{"formula": "polar Pca2₁ phase of ZrO2 with 6.25 cat.% Ca and compensating vacancies on 3.12% of O sites", "case": "(111) film at 0% biaxial strain, one quasi-random Zr30Ca2O62 cell", "xc": "r²SCAN+rVV10", "remark": "the polar phase is strongly distorted", "average QTAIM atomic charge of Ca [e]": 1.60, "average QTAIM atomic charge of Zr [e]": 2.69, "average QTAIM atomic charge of O [e]": -1.35}